Calculated properties

At the r²SCAN level, Bi migration by the vacancy mechanism in MoP (P-6m2) (on Mo's site, paired with a vacancy of Mo) (remark: not checked against measurements; a structure wasn't relaxed in its final electronic state; a saddle isn't fully relaxed; an upper bound; activation energies built on it missed their lab check) shows a migration barrier within the (001) plane of 3.93 eV and a highest saddle-point energy for solute jumps, relative to the most stable solute–vacancy pair of 1.30 eV. At the r²SCAN level, Cd migration by the vacancy mechanism in IrAl (Pm-3m) (on Ir's site, paired with a vacancy of Ir) (remark: not checked against measurements; the ideal crystal is unstable in this method; an upper bound; activation energies built on it missed their lab check) shows an activation energy for migration in three dimensions of 4.88 eV and a highest saddle-point energy for solute jumps, relative to the most stable solute–vacancy pair of 1.27 eV. At the GGA-PBEsol level, diffusion of the pair of substitutional Ag and a vacancy on Ru sites in bulk CsCl-type RuAl (remark: not checked against measurements) shows a migration energy of 2.33 eV. At the optB86b-vdW on r2SCAN geometries level, migration of the Au interstitial in HfC (Fm-3m) (remark: not checked against measurements) shows an activation energy for migration in three dimensions of 3.20 eV, a solution energy at the highest saddle point, relative to bulk Au of 11.02 eV, an energy cost of the true interstitial over the most stable form, where it replaces a host atom on its site of 2.49 eV and a migration barrier for purely interstitial diffusion, without occupying a host lattice site of 0.71 eV. According to PBEsol on r2SCAN geometries, vacancy-assisted Ti migration in HfB2 (P6/mmm) (on Hf's site, paired with a vacancy of Hf) (remark: not checked against measurements; activation energies built on it missed their lab check) has a migration barrier within the (001) plane of 6.42 eV, an upper bound on the 3D migration barrier of 9.01 eV and a highest saddle-point energy for solute jumps, relative to the most stable solute–vacancy pair of 5.80 eV. According to r²SCAN, migration of the Pd interstitial in hafnon (HfSiO4) (path: the lowest for long-range travel along one line, charge +2) (remark: not checked against measurements) has a migration barrier of 0.88 eV, a pressure derivative of the migration barrier, dE_m/dP of 0.2 Å^3, a biaxial strain sensitivity of the activation energy for migration, (001) plane, tension positive of -36 meV/% and a slope of the hopping barrier versus tensile strain for uniaxial loading along [100] of -17 meV/%. At the RPBE+D4 level, diffusion of the interstitial H in bulk C54 TiSi2 (remark: the same calculation in r2SCAN missed its lab check) shows a migration energy of 0.45 eV. At the r²SCAN level, vacancy-assisted Ga migration in Mo3Al (Pm-3n) (starting from Ga on Mo's site and a vacancy of Mo, whose lowest pair has Ga moved to Al's site) (remark: not checked against measurements; an upper bound; activation energies built on it missed their lab check) shows an activation energy for migration in three dimensions of 3.33 eV and a highest saddle-point energy for solute jumps, relative to the most stable solute–vacancy pair of 2.08 eV. At the HSE level, migration of the W interstitial in wurtzite BeO (path: the lowest for long-range travel within one plane, charge +2) (remark: not checked against measurements) shows a migration barrier of 1.56 eV. At the RPBE on r2SCAN geometries level, vacancy-assisted Fe migration in Re (P6_3/mmc) (on Re's site, paired with a vacancy of Re) (remark: not checked against measurements) shows an activation energy for migration in three dimensions of 1.53 eV, a highest saddle-point energy for solute jumps, relative to the most stable solute–vacancy pair of 1.41 eV and a solute–vacancy binding energy (positive = attractive) of 0.05 eV. According to optB86b-vdW on r2SCAN geometries, Cu migration by the vacancy mechanism in ScAl (Pm-3m) (on Al's site, paired with a vacancy of Al) (remark: not checked against measurements; the whole cell distorts, so it may depend on the cell's size; activation energies built on it missed their lab check) has an activation energy for migration in three dimensions of 2.51 eV and a highest saddle-point energy for solute jumps, relative to the most stable solute–vacancy pair of 2.51 eV. At the r²SCAN level, S migration by the vacancy mechanism in rhombohedral LaAlO3 (R-3c) (path: the lowest for long-range travel, on O's site, paired with a vacancy of O, charge +2) (remark: an unconfirmed saddle; not checked against measurements) shows a migration barrier of 1.25 eV.